Simulation summary

r²SCAN gives W substituting for Cu in amorphous Cu₅₀Zr₅₀ (mean of the per-site values) (remark: not checked against measurements; a learned potential made the glass; only 1 site gave a value; sites were chosen for an easy hop of the host's atom) a hopping barrier to a neighbouring vacant Cu site of 0.28 eV.
PBEsol + harmonic transition-state theory on rescaled r2SCAN geometries and vibrations predicts that P interstitial migration in Pd (space group Fm3̄m, no. 225) (p(P2) = 1 bar, dilute-solution approximation, compound formation neglected) (remark: not checked against measurements; run without spin, though r2SCAN would give the crystal moments; beyond the dilute limit, so only a formal value) has a common logarithm of the permeability coefficient in atoms per metre per second at 100 °C of 27.0, a common logarithm of the permeability coefficient in atoms per metre per second at 400 °C of 23.1 and a common logarithm of the permeability coefficient in atoms per metre per second at 800 °C of 21.3.
RPBE//r2SCAN+rVV10 gives the etch step (*Si)3CH + Cl(g) → (*Si)3C• + HCl(g) (Cl• taking H) on 4H-SiC(0001̄):H (1 ML, one H per top C atom) (0.98 nm² supercell) (remark: r2SCAN+rVV10 missed its lab check on barriers; no saddle was found; on the hexagonally stacked one of this polytype's two terraces; semilocal DFT tends to lower or remove radicals' barriers; the gas has taken charge in one state, which semilocal DFT tends to put too low) an E_a from the adsorbed state of 0.81 eV.
r2SCAN+rVV10 predicts that a single Cu adatom at an A step (with a square microfacet) of Au(111) has a step attachment energy at the ascending step edge, relative to the terrace (negative if bound to the step) of -0.803 eV.
HSE06-D3(BJ)//r2SCAN+rVV10 gives the etch step (*O)Si(CH3)3 + HF(g) + H2O(g) → *OH + H2O(g) + SiF(CH3)3(g) (HF breaking the last Si-O back bond, with H2O as the proton's relay) on SiO₂(101) surface in the α-cristobalite phase with a silanol number of 4.9 OH/nm² (single silanols) (cell area 1.63 nm²) a computed band gap of the thin slab before the reaction step, including surface states of 6.76 eV, an E_HOMO (slab, before reaction, vs. vacuum) of -7.98 eV, a vacuum-referenced lowest unoccupied eigenvalue of the slab prior to the step of -1.21 eV, a computed band gap of the thin slab at the transition state, including surface states of 5.45 eV, a computed HOMO–LUMO gap of the thin slab after the step (including surface states, any gaseous product removed) of 7.76 eV and a highest occupied energy level of the slab relative to vacuum after the reaction step and removal of any gaseous product of -9.22 eV.
HSE06 on r2SCAN geometries gives Na_Cd substitutional defect at a 30° Shockley partial with Te core in cadmium telluride CdTe (space group F4̄3m, no. 216) (1/6⟨112⟩ Burgers vector, ⟨110⟩ line direction, (111) glide plane, lowest-energy core among those tried, defects 18.5 Å apart along the line) (remark: not checked against measurements; includes the potential of a charged line, which depends on the cell) a core-site defect level (+1/-1) above bulk E_v of 1.15 eV.
DD-r2SCAN gives a vacancy of In next to interstitial H in InGaZnO4 (space group P2/m) (with its cations ordered, on the In site with 6 O neighbours at a mean 2.19 Å, net spin 1 μB at charge +1 and 0 μB at charge 0) (remark: one charge is never the lowest (negative U); such values missed their lab check) a Franck–Condon relaxation energy in charge state +1 after a vertical transition from charge state 0 of 1.53 eV, a S (q = +1, from the q = 0 geometry) of 47, an effective harmonic phonon energy of the q = +1 potential energy curve in the +1/0 configuration coordinate diagram of 30 meV, a Franck–Condon relaxation energy in charge state 0 after a vertical transition from charge state +1 of 1.62 eV, a S (q = 0, from the q = +1 geometry) of 48 and an effective harmonic phonon energy of the q = 0 potential energy curve in the +1/0 configuration coordinate diagram of 31 meV.
r2SCAN on r2SCAN+rVV10 geometries gives intact adsorbed SiBr4 on O(2×2)/Ru(0001) surface with hcp-site O at 1/4 ML coverage (adsorbed at a surface density of 0.99 × 10¹⁴ per cm²) (remark: at best metastable, as a reacted form is lower) a Φ (with adsorbate) of 5.02 eV.
r2SCAN on HSE06 geometries gives a defect pair of a Ni interstitial defect and a substitutional In dopant in Si-I (q = 0, S = 1/2, approximate Cs symmetry) a sum of In atomic spin populations of 0.10 electrons, a sum of Ni atomic spin populations of 0.24 electrons and a sum of Si atomic spin populations of 0.66 electrons.
harmonic transition-state theory on r2SCAN+rVV10//rev-vdW-DF2 gives the reaction Mo((CH3)3CN)Cl2* → Mo((CH3)3CN)Cl* + Cl* on Mo(110) (remark: the same calculation in rev-vdW-DF2 missed its lab check on barriers; a bond is so stretched that an adsorbate may be little more than its pieces; no saddle, as the path falls straight to the products) a log10(k_1/s⁻¹), forward step, T = 200 °C of 13.0, a log10(k_1/s⁻¹), forward step, T = 300 °C of 13.0 and a log10(k_1/s⁻¹), forward step, T = 400 °C of 13.0.
r2SCAN ΔSCF predicts that the O atom (of those within 4 Å) whose 1s level changes most at an O vacancy holding one H (charge +1) in amorphous indium zinc oxide with an atomic In:Zn ratio of 1:5 (remark: not checked against measurements; a learned potential made the glass; some sites include a lasting rearrangement of the glass) has a 1σ spread of the O 1s core-level binding-energy shift over 19 sites of 0.37 eV.
r²SCAN predicts that Co_i in amorphous AlN (defect charge +2, energetically preferred site of each cell, arithmetic mean over cells) (remark: a learned potential made the glass) has an atoms-in-molecules (AIM) charge on Co of 0.74 e and a total spin moment of the cell of 2.3 Bohr magnetons.
PBEsol on HSE06 geometries gives a defect pair of Ti incorporated on the Hf sublattice and Sn incorporated on the Hf sublattice in monoclinic HfO₂ (charge +1, spin 1/2, about C1 symmetry, nucleus: O with 1 Sn at 2.03 Å and 2 Hf at 2.07 to 2.18 Å, 2.8 Å from the atom with the most spin) a ¹⁷O hyperfine coupling (A_xx + A_yy + A_zz)/3 of -2.55 MHz, an axial component of the ¹⁷O hyperfine tensor, (A∥ − A_iso)/2 of -8.15 MHz, a nuclear quadrupole coupling constant of ¹⁷O of -3.58 MHz and a N↑ − N↓ in the atom's Voronoi cell of 0.051 electrons.
r²SCAN gives a defect pair of an Al vacancy and Be incorporated on the Al sublattice in theta-Al₂O₃ (lowest-energy state along the hop path) (remark: the pair may not be bound; a rival form or path lies close; not checked against measurements) a P_min (q = -4, E_F at VBM), lowest principal value of the elastic dipole tensor P_ij (P > 0 for expansion) of -19.9 eV, a second-largest principal value of the elastic dipole tensor P_ij at q = -4 with the Fermi level at the valence band edge (positive sign for expansion) of -1.2 eV and a largest elastic dipole eigenvalue at charge -4, Fermi energy at the valence-band maximum (positive if the lattice expands) of 8.0 eV.
r2SCAN+rVV10 gives PH₃ on AlN(0001) where there are three F to every four outermost Al atoms (undissociated, 1.00 molecules/nm²) (remark: the slab has an unscreened polarization field; a bond of the surface opens) a Bader net charge on the adsorbed molecule or its fragments of 0.10 e and a change in vacuum level on adsorption of 0.06 eV.
ωB97X-D3(BJ) gives an intermediate of the gas-phase ligand exchange AlF3 + Al(N(CH3)2)3 → Al(N(CH3)2)F2 + Al(N(CH3)2)2F (singlet state, old and new bonds both present) an Al–F distance (bond broken in the reaction) of 1.79 Å, a Mayer bond index of the Al-F bond that the reaction cleaves of 0.67, an Al–N distance (bond broken in the reaction) of 1.98 Å, a Mayer bond index of the Al-N bond that the reaction cleaves of 0.65, a separation of the aluminum and nitrogen atoms between which the reaction forms a bond of 1.89 Å and an Al-N MBO (bond formed on reaction) of 0.75.
rev-vdW-DF2 gives Ir(CH₃C(O)CHC(CH₂)O)(CO)₂ adsorbed on the Ir(100) surface a maximum Ir-C bond length within the adsorbate of 2.06 Å.
r2SCAN+rVV10 on rescaled r2SCAN geometries predicts that Ar trapped at a vacancy of Mo in Mo3Si (space group Pm-3n) (Ar next to 10 Mo and 4 Si, including the vacancy's formation, Ar taken from Ar gas, removed Mo referred to the pure element) (remark: not checked against measurements) has a solution energy without ZPE correction of 8.98 eV and a zero-point-corrected dissolution energy (zero-point term from r²SCAN) of 9.02 eV.
ωB97M-V//ωB97X-D3(BJ) gives the gas-phase dissociation MnCp(CO)2(PH3)⁺ → MnCp(CO)(PH3) + CO⁺ (remark: not checked against measurements; the double hybrid and the other functionals disagree; a ground state's spin is unsure) a ΔE_diss(0 K) of 9.27 eV.
PW6B95-D3(BJ)//ωB97X-D3(BJ) gives the reactant complex of the gas-phase protolysis Ru(Me-amd)2(CO)2 + (CH3)2NNH2 → Ru(CH3N(CH3)NH)(Me-amd)(CO)2 + HMe-amd (singlet; HMe-amd: N,N'-dimethylacetamidine, Me-amd: N,N'-dimethylacetamidinate) (remark: not checked against measurements) an enthalpy relative to the separated reactants at 298 K of -18.2 kJ mol⁻¹.
r²SCAN predicts that Cu incorporated on the Y sublattice in cubic Y₂O₃ (yttrium site having 6 oxygen neighbours, mean distance 2.28 Å, excess of spin-up over spin-down worth 1 μB at charge -1 and 0 μB at charge -2) (remark: it has rearranged away from the named sites) has a mass-weighted displacement ΔQ between charge states -1 and -2 of 4.80 amu^½ Å and a maximum atomic displacement between charge states -1 and -2 of 0.50 Å.
r²SCAN gives an O atom (bonded to 3 In; 3.84 Å from the defect) at an O vacancy (charge 0; the missing O was bonded to 4 In; nearest metals In at 1.7 Å, In at 2.0 Å, In at 2.3 Å, In at 2.7 Å and In at 3.4 Å) in amorphous-phase In₂O₃ (remark: not checked against measurements; a learned potential made the glass; with the core hole its sign may differ) an O 1s XPS binding energy shift (initial-state approximation) referenced to the mean of all O sites in the defect-free film of 0.21 eV and an O 1s binding energy shift in the initial-state approximation, relative to the same atom without the defect of 0.17 eV.
HSE06 predicts that a P vacancy in zinc-blende GaP (spin magnetic moments of 1 and 0 μB in charge states 0 and -1, respectively) (remark: one charge is never the lowest (negative U); such values missed their lab check) has a Franck–Condon relaxation energy in charge state 0 after a vertical transition from charge state -1 of 0.46 eV, a S (q = 0, from the q = -1 geometry) of 39, an effective harmonic phonon energy of the q = 0 potential energy curve in the 0/-1 configuration coordinate diagram of 11 meV, a Franck–Condon relaxation energy in charge state -1 after a vertical transition from charge state 0 of 0.58 eV, a S (q = -1, from the q = 0 geometry) of 35 and an effective harmonic phonon energy of the q = -1 potential energy curve in the 0/-1 configuration coordinate diagram of 16 meV.
RPBE//rev-vdW-DF2 predicts that bond cleavage in HCOOH* yielding CHOH* and O* on the (211) facet of Rh after preadsorption of 1.7 C5H4Et per nm² (supercell area of 1.78 nm²) (remark: not checked against measurements) has a ΔE_r (each adsorbed species calculated separately) of -0.30 eV.